Calculations on a cobalt dopant on a germanium site (CoGe) in cadmium germanium phosphide chalcopyrite (1 in 8) with optPBE-vdW yield a substitution energy of 0.87 eV.